Computed values

At the r²SCAN level, a (0001) slab of GaSiAsO₆ (P312) shows a surface energy of 1.36 J/m².

According to r²SCAN, a (101) slab of OsBeSi (Fdd2) (remark: may be polar) has a surface energy of 2.78 J/m².

At the r²SCAN level, a (041) slab of TbFeAl₂ (Cmcm) shows a surface energy of 1.43 J/m².

At the r²SCAN level, a (404̄1) slab of CuSc₁₅O₂₄ (R3̄) shows a surface energy of 1.10 J/m².

According to r²SCAN, a (202̄1) slab of ScAl₃C₃ (P6₃/mmc) (remark: may be polar) has a surface energy of 2.17 J/m².

According to r²SCAN, a (112̄0) slab of ordered Ta₀.₇₅Nb₀.₂₅N (P6̄2m) has a surface energy of 2.89 J/m².

At the r²SCAN level, the (10-1) surface of Ca4Cu3Ga (Pm) (another cut) shows a surface energy of 0.71 J/m².

At the r²SCAN level, a (011) slab of Ru₂PtGa₄ (Amm2) shows a surface energy of 1.27 J/m².

At the r²SCAN level, a (101̄) slab of Ga₂SiO₅ (C2/c) shows a surface energy of 1.25 J/m².

According to r²SCAN, the (116) surface of TaRe2 (I4/mmm) has a surface energy of 3.23 J/m².

At the r²SCAN level, a (001) slab of Cu₂RhSiTe₄ (I4̄2m) shows a surface energy of 0.25 J/m².

At the r²SCAN+D4 level, a (0001) slab of CdI2-type TiTe₂ shows a surface energy of 0.15 J/m².

According to r²SCAN, a (303̄2) slab of NbFeSn (P6̄2m) has a surface energy of 1.36 J/m².

According to r²SCAN+rVV10, a (210) slab of RuSbI (P2₁3) has a surface energy of 1.17 J/m².

At the r²SCAN+rVV10 level, a (010) slab of MnSn₅O₁₂ (Pmmm) shows a surface energy of 1.57 J/m².

According to r²SCAN, the (102) surface of LaNi2P2 (I4/mmm) (no spin) has a surface energy of 1.02 J/m².

According to r²SCAN, a (101̄0) slab of Sr₉Sn₃O₂ (P3̄m1) has a surface energy of 0.63 J/m².

According to r²SCAN+rVV10, a (101̄) slab of CsAgHfTe₂S (P2₁/m) (remark: may be polar) has a surface energy of 0.66 J/m².

According to r²SCAN, a (102) slab of TlNbO₃ (P1) (remark: perhaps lowered by a distortion) has a surface energy of 0.68 J/m².

At the r²SCAN level, a (213̄0) slab of SrNbON (P6₃mc) shows a surface energy of 1.10 J/m².

At the r²SCAN level, the (211) surface of TiSeS (Imma) shows a surface energy of 0.54 J/m².

At the PBEsol level, a (202̄1) slab of LaCo₂Al₉ (P6/mmm) (without spin polarization) shows a surface energy of 1.34 J/m².

According to r²SCAN+rVV10, a (131̄) slab of LiSn₂O₃(OH)₃ (Cm) has a surface energy of 0.97 J/m².

At the r²SCAN+rVV10 level, a (102̄) slab of NaTaTe₂ (P2₁/m) shows a surface energy of 0.47 J/m².

According to r²SCAN+rVV10, a (213̄0) slab of Al₂Te₃ (P6₁) (remark: perhaps lowered by a distortion) has a surface energy of 0.51 J/m².

According to r²SCAN, a (111) slab of Pb₂Gd₂O₇ pyrochlore has a surface energy of 0.97 J/m².

At the r²SCAN level, a (210) slab of La₂ZrO₅ (Pnma) shows a surface energy of 0.81 J/m².

According to r²SCAN+rVV10, a (101̄7) slab of In₇P₅Te₃ (R3m) (remark: may be polar) has a surface energy of 0.78 J/m².

According to r²SCAN, the (001) surface of Ca4AuSb2 (I-42d) has a surface energy of 0.59 J/m².

According to r²SCAN, the (061) surface of Ba2YCu4O8 (Cmmm) has a surface energy of 0.90 J/m².

According to r²SCAN, the (100) surface of Tb2CdTe4 (Fd-3m) (remark: may be polar) has a surface energy of 0.47 J/m².

At the r²SCAN level, a (011̄8) slab of Sr₄Ti₃Nb₂O₁₅ (R3̄m) shows a surface energy of 1.16 J/m².